DFT results

When Cu10La12O31 (C2) is calculated with r2SCAN, the mean atoms-in-molecules (AIM) basin volume for La is 18.5 Å³, the mean atoms-in-molecules (AIM) basin volume for Cu is 11.3 Å³ and the mean atoms-in-molecules (AIM) basin volume for O is 13.6 Å³.
We ran r2SCAN on Re3Ba5O15Cl (P63cm) and found that its mean atoms-in-molecules (AIM) basin volume for Ba is 23.7 Å³, its mean atoms-in-molecules (AIM) basin volume for Re is 10.4 Å³, its mean atoms-in-molecules (AIM) basin volume for O is 14.8 Å³ and its mean atoms-in-molecules (AIM) basin volume for Cl is 34.0 Å³.
When La2YCuS5 (Pnma) is calculated with r2SCAN, the mean atoms-in-molecules (AIM) basin volume for La is 20.5 Å³, the mean atoms-in-molecules (AIM) basin volume for Y is 14.2 Å³, the mean atoms-in-molecules (AIM) basin volume for Cu is 12.9 Å³ and the mean atoms-in-molecules (AIM) basin volume for S is 26.5 Å³.
We ran r2SCAN+U on CoSb3(PO4)6 (P1) and found that its mean atoms-in-molecules (AIM) basin volume for Co is 7.2 Å³, its mean atoms-in-molecules (AIM) basin volume for Sb is 8.5 Å³, its mean atoms-in-molecules (AIM) basin volume for P is 2.8 Å³ and its mean atoms-in-molecules (AIM) basin volume for O is 15.7 Å³.
We ran r2SCAN on Ir3RuNi (P21/m) and found that its mean atoms-in-molecules (AIM) basin volume for Ni is 9.7 Å³, its mean atoms-in-molecules (AIM) basin volume for Ru is 12.8 Å³ and its mean atoms-in-molecules (AIM) basin volume for Ir is 14.9 Å³.
When Cr2C (Pnnm) is calculated with r2SCAN, the mean atoms-in-molecules (AIM) basin volume for Cr is 10.6 Å³ and the mean atoms-in-molecules (AIM) basin volume for C is 10.7 Å³.
When GaY4Se3 (Pm-3m) is calculated with r2SCAN, the mean atoms-in-molecules (AIM) basin volume for Y is 16.4 Å³, the mean atoms-in-molecules (AIM) basin volume for Ga is 34.2 Å³ and the mean atoms-in-molecules (AIM) basin volume for Se is 31.7 Å³.
When BaMgIrZn2 (P4/mmm) is calculated with r2SCAN, the mean atoms-in-molecules (AIM) basin volume for Ba is 29.3 Å³, the mean atoms-in-molecules (AIM) basin volume for Mg is 10.1 Å³, the mean atoms-in-molecules (AIM) basin volume for Ir is 37.8 Å³ and the mean atoms-in-molecules (AIM) basin volume for Zn is 21.8 Å³.